Computed values

## surface-fluorinated (-111)-oriented monoclinic HfO2 (fluorine areal density 18.3 nm⁻²), C atom (bonded to 2 H, O and C; C-O 1.47 Å, C-C 1.50 Å; one of 3 alike) of intact adsorbed Si(OEt)4, surface coverage 0.76 nm⁻²
r²SCAN on r²SCAN+rVV10 geometries results
remark: the surface is metastable, as it has a lower form; a bond of the surface opens
Bader charge of C (ground state): 0.42 e
Bader charge of C (with the core hole, counting its charge): -0.59 e
adsorbate's gain of Bader electrons with the core hole (which overstates the charge transfer): 0.08
range of the initial-state C 1s shifts over the like atoms (highest less lowest): 0.11 eV

## 4H-silicon carbide (space group P63mc, No. 186), pair made of a P substitutional on Si and a Sc substitutional on Si, 4H polytype, charge 0, on the Si site with 4 C at 1.88 to 1.89 Å, atom: C with 1 P at 1.75 Å, 2 Si at 1.86 to 1.87 Å and 1 Sc at 2.14 Å, 1.7 Å from the defect
r²SCAN results
Bader charge of C (ground state): -2.48 e
change in the Bader charge of C (from the perfect crystal): 0.25 e